Simulation summary

Mo (Im-3m), Ta-N pair (Ta on Mo's site and interstitial N), 108-site supercell, 2.19 Å apart, sharing 4 host neighbours, N beside 5 Mo by r2SCAN meta-GGA → change in the relaxation volume on pairing -0.1 Å³, largest displacement of a host atom 0.36 Å, Bader charge of Ta 0.79 e, shortest Ta-Mo distance 2.77 Å, displacement of Ta off the lattice site 0.07 Å, Bader charge of N -1.55 e
RuAl (ruthenium monoaluminide) (Pm-3m), defect pair of interstitial oxygen and off-center fluorine substituting for ruthenium, CsCl structure type, 108 lattice sites, pair separation 2.50 Å, no common host nearest neighbours, F with 2 Al and 1 Ru nearest neighbours, O with 2 Al and 1 Ru by r2SCAN meta-GGA → change in the relaxation volume on pairing -1.2 Å³, largest displacement of a host atom 0.29 Å, Bader charge of F -0.93 e, shortest F-Al distance 1.97 Å, displacement of F off the lattice site 0.96 Å, Bader charge of O -1.42 e